Computed values

[DFT-r2SCAN] rhombohedral AsBaClSr in R3m, no. 160 (remark: without LO-TO splitting): highest zone-center phonon frequency = 161 cm-1
[DFT-r2SCAN] tetragonal Al3Au4 in I4/mmm, no. 139, +3.6% shear strain between [110] and [001] (remark: without LO-TO splitting): highest zone-center phonon frequency = 349 cm-1